Computed values

Q: What does r²SCAN give for magnesium-doped GaAs (F-43m) with a dopant concentration of 6.9×10²⁰ atoms/cm³ (3.12% of the gallium replaced) (periodic neutral impurities, r2SCAN lattice of the undoped host, spin-orbit coupling neglected) (remark: not checked against measurements)?
A: The dopant scattering potential for holes (rms matrix element times cell volume, between states 0.55 Å⁻¹ apart and 0.27 eV from the band edge) is 40 eV Å³.